DFT results

formula	symmetry	case	functional	remark	result	lab value
Ga2AlAs3	P3m1, #156	neutral interstitial Li atom, 36-atom simulation cell, with respect to the elemental phases	PET-MAD-S 1.6 (machine-learned potential)	-	E_form -0.5 eV	-
In3Ga3AsPSb4	Cm, #8	-	DFT-PBEsol	-	calculated E_g 0.0 eV	-
BiSbS3	-	2D sheet	DFT-PBE	-	mean nearest-neighbour (NN) spacing 2.581 angstrom; thickness t measured between outermost atomic centres 5.300 angstrom; length of lattice vector a 3.953 angstrom; lattice constant b 10.72 angstrom; average bond length from Sb to its 3 closest atoms 2.602 angstrom; average bond length from Bi to its 3 closest atoms 2.675 angstrom	-
Cu3Au-type PtNi3 (111) surface	-	10.6 Å thin film	DFT-r2SCAN	-	workfunction 4.9 eV	-
SrCdF4 (11-20) surface	R-3m, #166	5.9 Å thin film	HSE06@PBE	-	calculated smallest direct gap 6.235 eV	-
MgCd2Se3	P3m1, #156	-	DFT-PBE	-	length of lattice vector a 4.340 angstrom; lattice parameter c 10.60 angstrom	-
niobium(II) oxide (NbO)	Pm-3m, #221	B substitutional on O, site fraction 1/12	DFT-PBE	doubtful: it includes the strain energy of another functional's geometry	substitution energy E_sub 5.4 eV	-
B1 lead monotelluride (001) surface	-	19.7 Å thin film	DFT-HSE06	-	calculated E_g 1.5 eV	bulk PbTe (cubic, Fm-3m): band gap = 0.31 eV (298 K)
Cd4Zn2S5Se	P1, #1	-	DFT-PBE	-	calculated width of the largest electronic gap close to E_F 1.132 eV; calculated energy gap between occupied and unoccupied states 1.132 eV	-
PdNi5 (100) surface	C2/m, #12	7.5 Å thin film	DFT-r2SCAN	doubtful: it includes the strain energy of another functional's geometry	surface energy per unit area 2.2 J/m²	-
HfZrSe2Te2	P-3m1, #164	neutral Zr antisite on the Hf site, 24-atom supercell	r2SCAN+D3(BJ)	-	electronic DOS in a window of about ±0.4 eV centered on the Fermi energy 0.221 states/eV per atom	-
disilver monofluoride (Ag2F)	P-3m1, #164	(11-20) slab, 4.3 Å thin film	DFT-r2SCAN	-	calculated E_g 0.0 eV	bulk Ag2F (hexagonal, P-3m1): band gap = 0 eV (a metal, no gap)
CdI2-type iron diiodide	-	2D sheet, 2L	rVV10	-	magnetization M 1.3 μB per atom	-
Al5InP6	Cm	(010) surface, 17.6 Å film	DFT-HSE06	-	calculated smallest direct gap 2.291 eV	-
HfZr2CN2	Immm, #71	neutral C monovacancy, 30-atom simulation cell, with respect to the elemental phases	PET-OMAD-S (machine-learned potential)	-	E_form 1.9 eV	-
TaMoS4	P-6m2, #187	P substitutional on S (next to 3 Mo), site fraction 1/16	PBE+D3(BJ)	-	length of lattice vector a 3.237 angstrom; lattice parameter c 11.86 angstrom; average bond length at the dopant site (3 nearest neighbors) 2.421 angstrom; relative change in volume per atom -0.604 %	-
LiAlF4	-	(110) film, about 9 Å thick, with H for the outermost F	DFT-PBEsol	-	thickness t measured between outermost atomic centres 8.627 angstrom; nearest-neighbour distance from a substitution site to the rest of the slab 1.580 angstrom	-
InAgTe2 (100) surface	P-421m, #113	7.3 Å thin film	r2SCAN+D3(BJ)	-	ionisation energy 5.3 eV	-
TiSi3O8	Immm, #71	-	PBE0	doubtful: it includes the strain energy of another functional's geometry	ΔE_mix vs. P42/mnm TiO2 and P42/mnm SiO2 74.13 meV/atom	-
Zn2SSe	P-4m2, #115	neutral S monovacancy, 32-atom simulation cell, with respect to the elemental phases	PET-OMat-S (machine-learned potential)	-	E_form 3.5 eV	-
InGaP2 (100) surface	Pmn21, #31	8.0 Å thin film	HSE06@PBE	-	electron affinity (EA) 3.8 eV	-
SrPdCdGa2	P4/nmm	(100) surface, 6.6 Å film	DFT-PBEsol	doubtful	electronic DOS in a window of about ±0.2 eV centered on the Fermi energy 0.557 states/eV per atom	-
indium mononitride (InN)	F-43m, #216	(110) slab, 5.3 Å thin film	DFT-PBE	-	electron affinity (EA) 4.6 eV	InN (P63mc): electron affinity = 5.7 eV
Pt2SSe3	Pm, #6	2D sheet, thickness 1 layer	rev-vdW-DF2	doubtful	ionisation energy 5.8 eV	-
CsKH2F4	I422	-	SevenNet-0 (machine-learned potential)	-	volume 17 Å^3/atom	-
TaNb4N5	P-6m2, #187	neutral N monovacancy (site 3 of 3), 40-atom supercell	DFT-PBE	-	electronic DOS in a window of about ±0.4 eV centered on the Fermi energy 0.237 states/eV per atom	-
Sb4Se3Te3	P1, #1	-	r2SCAN+D3(BJ)	-	length of lattice vector a 4.155 angstrom; lattice constant b 7.191 angstrom; lattice parameter c 10.39 angstrom	-
In2BrI	Amm2	(010) surface, 9.3 Å film	DFT-HSE06	-	calculated smallest direct gap 1.861 eV	-
C1b MnPtSb (110) surface	-	11.0 Å thin film	DFT-r2SCAN	-	workfunction 4.7 eV	-
LiAsSe2	C2/m	(110) surface, 5.4 Å film	DFT-PBE	doubtful: it includes the strain energy of another functional's geometry	surface energy per unit area 0.1 J/m²	-
cubic caesium silver bismuth bromide	-	Na substitutional on Ag, site fraction 1/4	DFT-PBEsol	-	length of lattice vector a 11.23 angstrom; average bond length at the dopant site (6 nearest neighbors) 2.807 angstrom; relative change in volume per atom 1.029 %	-
disodium molybdate (Na2MoO4)	Fd-3m, #227	neutral Mo monovacancy, 28-atom simulation cell, with respect to the elemental phases	TPSS	doubtful: it includes the strain energy of another functional's geometry	E_form 16.1 eV	-